First-principles data

We ran r2SCAN+rVV10 on a surface Ta atom (bonded to 5 N, and to O of the adsorbate; 0.6 Å below the adsorbate-free surface's top heavy atom) beside reacted CO (turned into CNO (with N from the slab, on Ta)) on clean, distorted cubic TaN(100) surface (coverage 0.65 × 10¹⁴ cm⁻²) (remark: the thin slab distorts; the surface is metastable, as it has a lower form; includes a rearrangement of the slab; other products may be lower) and found that its min. Ta-N bond distance is 2.20 Å, its longest Ta-N bond distance is 2.36 Å and its Ta(surface)-O(adsorbate) bond distance is 2.33 Å.